Simulation summary

harmonic phonons (r2SCAN+U+rVV10, with PBEsol+U's Born charges) predicts that Mn3Si4O12 (space group P-1) has a lowest optical phonon at Γ (negative if imaginary) by r2SCAN+U of 95 cm⁻¹, a highest phonon at Γ without the LO shift by r2SCAN+U of 1125 cm⁻¹, a lowest phonon among the waves that double the cell (negative if imaginary) by r2SCAN+U of 17 cm⁻¹, a most imaginary phonon (negative, or 0 if there is none) by r2SCAN+U of 0 cm⁻¹, a top of the phonon spectrum by r2SCAN+U of 1187 cm⁻¹ and a mean phonon frequency by r2SCAN+U of 491 cm⁻¹. r2SCAN gives Sr2AlGeRu2O10 (space group P2/c, monoclinic) a density of 5.20 g/cm³, an energy above competing phases of 32 meV/atom and a cohesive energy of 5.44 eV/atom. r2SCAN predicts that Mn2Co4Ga (space group R-3m, rhombohedral) has a volume of 11.5 Å³ per atom. HSE06 fit to orders, Monte Carlo predicts that Fe2O(PO4) (space group C2/c, monoclinic) (transition: Néel) has a Néel temperature by the fit to orders in HSE06 of 353 K. When Fe2O(PO4) (α, Pnma) is measured, the Néel temperature is 218 K (magnetic measurements). r2SCAN+rVV10 predicts that Pd5Te4 (space group P-3m1, trigonal) has a net moment of 0.00 μB per atom. r2SCAN+rVV10 gives PdAg2S (space group Cmcm) a density of 8.65 g/cm³, an energy above competing phases of 43 meV/atom, a cohesive energy of 3.64 eV/atom and a states at Fermi level of 0.11 per eV per atom. r2SCAN gives LiTiO2 (space group Pmc21, orthorhombic) a bulk modulus of 134 GPa. HSE06 gives tetragonal PdO (space group P42/mmc, tetragonal) an energy of formation of -0.55 eV per atom. When it is measured, the formation enthalpy is -112.6 kJ/mol (298 K). r2SCAN+rVV10 gives SbBSeS3 (space group P212121, orthorhombic) a density of 3.55 g/cm³, an energy above competing phases of 118 meV/atom and a cohesive energy of 3.74 eV/atom. r2SCAN predicts that Ti2In4Sn (space group P4/mbm, tetragonal) has a calculated band gap of 0.00 eV. r2SCAN predicts that ordered Cd0.5Zn0.5Te (space group P-4m2, tetragonal) has a bulk modulus of 45 GPa. r2SCAN predicts that BeTl2GeSb4 (space group I-4, tetragonal) has a shear modulus of 26 GPa and a Young's modulus of 66 GPa. AFQMC on cohesion (against r2SCAN+rVV10) predicts that AgCu2AsS4 (space group I-4, tetragonal) has a correction by AFQMC to the cohesive energy of -0.18 eV per atom. r2SCAN+U+rVV10 predicts that SnMo2O6 (space group P42/mnm, tetragonal) has a calculated band gap of 0.13 eV. r2SCAN+rVV10 gives TaNb2Se5 (space group P21/m) (remark: the magnetic order is undecided) a largest atomic moment of 1.07 μB, a magnetisation of 0.05 T, a size of the spin polarisation at Fermi level of 21 % and a lead of parallel spins over the best other order of -1 meV per magnetic atom. r2SCAN gives Ni2C (space group R-3m) a volume of 9.3 Å³ per atom.